Computed values

According to DFT-PBEsol, a sheet of CdNiO2 (remark: doubtful: it includes the strain energy of another functional's geometry) has a ΔE_mix vs. isostructural 2D NiO and 2D CdO of 251.7 meV per atom.